Calculated properties

- single-layer α-In₂Se₃-structured GaInSe₃ with atomic planes Se/Ga/Se/In/Se from the bottom up, polarization-flipped form with the fourfold metal on top, at the lattice of the polar form with the fourfold metal at the bottom: HSE06 on r2SCAN+rVV10 geometries (remark: not checked against measurements) VB maximum at 0.38 of the Γ-to-M segment (upper vacuum level set to zero) -5.661 eV, zone-center conduction-band minimum (CBM) measured from the upper-surface vacuum level -3.824 eV
- bilayer of α-In2Se3-type In2Te3 (fourfold side up) on α-In2Se3-type In2Te3 (fourfold side down) in AbBcA BcAaB stacking, stacking listed bottom to top, anions in uppercase: rev-vdW-DF2 (remark: not checked against measurements; a layer's own planes slip at some shifts, so it may keep its form only by symmetry) energy of the valence band top measured from the vacuum level above -4.720 eV, conduction band minimum relative to the top vacuum level -4.411 eV
- PtSe₂/CuBiP₂S₆ heterostructure (monolayer on polar monolayer), √3×√3 supercell stacked on 1×1 with a 30° rotation, lattice mismatch taken up by the polar layer, whose dipole points away from the PtSe₂ on its side without Cu: r2SCAN+rVV10 (remark: not checked against measurements) valence band maximum relative to the vacuum above (at 0.27 of the way from Γ to M in the supercell's folded zone) -5.962 eV, contribution of layer 1 from the bottom to the valence band maximum 3 %, contribution of layer 2 from the bottom to the valence band maximum 97 %, conduction band minimum relative to the vacuum above (at 0.71 of the way from Γ to K in the supercell's folded zone) -4.399 eV, layer 1 contribution to the CBM (layers counted from the bottom) 9 %, layer 2 contribution to the CBM (layers counted from the bottom) 91 %
- AbbA/CaaC/AccA/CbbC-stacked 4-layer GaS, stacking listed bottom to top, anions in uppercase: rev-vdW-DF2 (remark: not checked against measurements) energy of the valence band top measured from the vacuum level above -5.927 eV, conduction band minimum relative to the top vacuum level -4.181 eV